Calculated properties

Crystal & Space group & Case & Theory & Remark & Result \\
\hline
tetragonal Ta$_{3}$V$_{4}$Sn & P4/mmm & neutral vanadium antisite on the Ta site (site 1 of 3), cell size N$_{atoms}$ = 32 & DFT-r2SCAN & - & mean radial shift ⟨Δr⟩ of the defect's first neighbours (negative if inward) -0.062 angstrom; displacement d$_{max}$ of the most displaced host atom 0.064 angstrom \\
cubic MgAuSb & F-43m & (110) surface plane, 13.7 Å slab & DFT-r2SCAN & - & mean nearest-neighbour distance 2.747 angstrom; film thickness measured between the outermost atomic centers 11.79 angstrom; smallest interatomic separation 2.616 angstrom \\
trigonal NbSi$_{2}$ & P3$_{1}$12 & N$_{\mathrm{i}}^{×}$ center, 27-atom supercell, Si-rich conditions & r2SCAN+rVV10 & doubtful: it includes the strain energy of another functional's geometry & defect formation enthalpy ΔH$_{f}$ 1.40 eV \\
cubic NbV$_{4}$In & F-43m & neutral vanadium antisite on the In site, 24-atom simulation cell, with respect to the elemental phases & DFT-PBEsol & - & defect formation enthalpy ΔH$_{f}$ -0.15 eV \\